C24H24I2S2Si2 [P-1] | r2SCAN+rVV10 | elastic stiffness C45: 0.9 GPa | elastic stiffness C46: 1.2 GPa | elastic stiffness C56: 0.2 GPa
monoclinic La₈Cu₂Zn [#12] | r²SCAN | elastic stiffness C11: 61.9 GPa | elastic stiffness C12: 17.2 GPa | elastic stiffness C13: 26.4 GPa | elastic stiffness C22: 53.4 GPa | elastic stiffness C23: 27.6 GPa | elastic stiffness C33: 48.8 GPa
orthorhombic ordered Ti₃Ga₀.₂₅Al₀.₇₅ [#47] | r²SCAN | elastic stiffness C11: 193 GPa | elastic stiffness C12: 65.1 GPa | elastic stiffness C13: 71.0 GPa | elastic stiffness C22: 203 GPa | elastic stiffness C23: 67.8 GPa | elastic stiffness C33: 207 GPa
triclinic C₃₀H₂₂N₄O₈ [#2] | r2SCAN+rVV10 | elastic stiffness C45: -7.3 GPa | elastic stiffness C46: 1.9 GPa | elastic stiffness C56: -3.6 GPa
monoclinic LaFeC₂ [#9] | r²SCAN | elastic stiffness C11: 243 GPa | elastic stiffness C12: 83.7 GPa | elastic stiffness C13: 66.5 GPa | elastic stiffness C22: 243 GPa | elastic stiffness C23: 68.9 GPa | elastic stiffness C33: 312 GPa
orthorhombic Hf₃Pd₄P₃ [#62] | r²SCAN | elastic stiffness C11: 260 GPa | elastic stiffness C12: 156 GPa | elastic stiffness C13: 119 GPa | elastic stiffness C22: 266 GPa | elastic stiffness C23: 153 GPa | elastic stiffness C33: 279 GPa
rhombohedral La₂Rh [#166] | r²SCAN | elastic stiffness C11: 64.7 GPa | elastic stiffness C12: 32.4 GPa | elastic stiffness C13: 20.5 GPa | elastic stiffness C33: 20.0 GPa | elastic stiffness C44: 16.9 GPa | elastic stiffness C14: -4.6 GPa
Rb3K2TlF6 [C2/m] | r²SCAN | elastic stiffness C11: 65.7 GPa | elastic stiffness C12: 16.5 GPa | elastic stiffness C13: 18.1 GPa | elastic stiffness C22: 51.2 GPa | elastic stiffness C23: 31.2 GPa | elastic stiffness C33: 50.8 GPa
tetragonal Mg₄VO₅ [#87] | r2SCAN+U | elastic stiffness C16: -4.0 GPa
triclinic Cu₃Mn(SeO₃)₄ [#2] | r2SCAN+U | elastic stiffness C24: 1.2 GPa | elastic stiffness C25: 2.1 GPa | elastic stiffness C26: 6.0 GPa | elastic stiffness C34: -1.0 GPa | elastic stiffness C35: 5.4 GPa | elastic stiffness C36: -0.5 GPa
monoclinic ordered In₀.₇₅Al₀.₂₅N [#8] | r²SCAN | elastic stiffness C44: 65.3 GPa | elastic stiffness C55: 75.1 GPa | elastic stiffness C66: 60.8 GPa | elastic stiffness C15: 16.0 GPa | elastic stiffness C25: -6.8 GPa | elastic stiffness C35: -4.2 GPa
rhombohedral Al₄C₃ | r²SCAN | elastic stiffness C11: 348 GPa | elastic stiffness C12: 119 GPa | elastic stiffness C13: 54.9 GPa | elastic stiffness C33: 389 GPa | elastic stiffness C44: 116 GPa | elastic stiffness C14: -14.8 GPa
monoclinic BiSn₃S₆ [#11] | r2SCAN+rVV10 | elastic stiffness C11: 46.0 GPa | elastic stiffness C12: 29.5 GPa | elastic stiffness C13: 26.1 GPa | elastic stiffness C22: 101 GPa | elastic stiffness C23: 19.0 GPa | elastic stiffness C33: 37.4 GPa
orthorhombic Ba₂ZrSeS₃ [#71] | r2SCAN+rVV10 | elastic stiffness C44: 21.6 GPa | elastic stiffness C55: 21.2 GPa | elastic stiffness C66: 21.3 GPa
cubic Sr₂ZnIn [#225] | r²SCAN | elastic stiffness C11: 42.7 GPa | elastic stiffness C12: 23.3 GPa | elastic stiffness C44: 27.4 GPa
monoclinic BaAu₂GeSe₂S₂ [#5] | r2SCAN+rVV10 | elastic stiffness C46: -5.7 GPa
monoclinic MgSb₂S₄ [#12] | r2SCAN+rVV10 | elastic stiffness C44: 7.0 GPa | elastic stiffness C55: 7.1 GPa | elastic stiffness C66: 30.3 GPa | elastic stiffness C15: 0.2 GPa | elastic stiffness C25: 0.3 GPa | elastic stiffness C35: 3.1 GPa
SiAsSe3 [R-3] | r2SCAN+rVV10 | elastic stiffness C15: 2.4 GPa
tetragonal YScPt₆ [#123] | r²SCAN | elastic stiffness C11: 285 GPa | elastic stiffness C12: 158 GPa | elastic stiffness C13: 156 GPa | elastic stiffness C33: 287 GPa | elastic stiffness C44: 99.2 GPa | elastic stiffness C66: 99.6 GPa
triclinic Na₄PbO₄ [#2] | r²SCAN | elastic stiffness C24: -0.3 GPa | elastic stiffness C25: 2.3 GPa | elastic stiffness C26: -2.8 GPa | elastic stiffness C34: -4.4 GPa | elastic stiffness C35: 1.2 GPa | elastic stiffness C36: 2.7 GPa
orthorhombic Sc₄CuC₂ [#63] | r²SCAN | elastic stiffness C11: 200 GPa | elastic stiffness C12: 74.4 GPa | elastic stiffness C13: 62.1 GPa | elastic stiffness C22: 169 GPa | elastic stiffness C23: 74.0 GPa | elastic stiffness C33: 183 GPa
cubic HfMn₄Zn [#216] | r²SCAN | elastic stiffness C11: 140 GPa | elastic stiffness C12: 27.2 GPa | elastic stiffness C44: 74.4 GPa
triclinic C₆H₁₂CaO₁₄P₂ [#2] | r2SCAN+rVV10 | elastic stiffness C44: 12.0 GPa | elastic stiffness C55: 26.8 GPa | elastic stiffness C66: 14.2 GPa | elastic stiffness C14: -1.9 GPa | elastic stiffness C15: -10.1 GPa | elastic stiffness C16: -0.2 GPa
orthorhombic NiTeO₃ [#62] | r2SCAN+U | elastic stiffness C44: 89.7 GPa | elastic stiffness C55: 59.4 GPa | elastic stiffness C66: 69.4 GPa
rhombohedral SrNiCr₂O₈ [#148] | r2SCAN+U | elastic stiffness C11: 126 GPa | elastic stiffness C12: 41.0 GPa | elastic stiffness C13: 40.6 GPa | elastic stiffness C33: 79.5 GPa | elastic stiffness C44: 39.5 GPa | elastic stiffness C14: 12.2 GPa
tetragonal Sc₂MgPd₄Al [#123] | r²SCAN | elastic stiffness C11: 190 GPa | elastic stiffness C12: 80.9 GPa | elastic stiffness C13: 108 GPa | elastic stiffness C33: 157 GPa | elastic stiffness C44: 51.9 GPa | elastic stiffness C66: 24.7 GPa
monoclinic BaTi₂(P₂O₇)₂ [#15] | r2SCAN+U | elastic stiffness C11: 195 GPa | elastic stiffness C12: 27.2 GPa | elastic stiffness C13: 46.9 GPa | elastic stiffness C22: 110 GPa | elastic stiffness C23: 9.2 GPa | elastic stiffness C33: 114 GPa
rhombohedral Cs₃Tl₂Cl₉ [#167] | r2SCAN+rVV10 | elastic stiffness C11: 35.4 GPa | elastic stiffness C12: 13.4 GPa | elastic stiffness C13: 9.8 GPa | elastic stiffness C33: 29.4 GPa | elastic stiffness C44: 7.5 GPa | elastic stiffness C14: 0.2 GPa
monoclinic YSbF₈ [#11] | r²SCAN | elastic stiffness C46: 1.2 GPa
orthorhombic ordered Ba₀.₆₂₅Sr₀.₃₇₅ [#25] | r²SCAN | elastic stiffness C44: 6.0 GPa | elastic stiffness C55: 5.5 GPa | elastic stiffness C66: 6.0 GPa
orthorhombic MgAg₆Zn₅ [#71] | r²SCAN | elastic stiffness C11: 161 GPa | elastic stiffness C12: 94.2 GPa | elastic stiffness C13: 43.3 GPa | elastic stiffness C22: 104 GPa | elastic stiffness C23: 97.4 GPa | elastic stiffness C33: 161 GPa
tetragonal V₂Fe₅ [#139] | r²SCAN | elastic stiffness C11: 241 GPa | elastic stiffness C12: 90.4 GPa | elastic stiffness C13: 120 GPa | elastic stiffness C33: 274 GPa | elastic stiffness C44: 86.4 GPa | elastic stiffness C66: 101 GPa